Calculations on Ta2NbW2Mo4 (100) [C2/m] (t_film = 12.8 Å) with DFT-r2SCAN yield an electronic density of states near the Fermi level (within about 0.2 eV) of 0.705 states/eV per atom.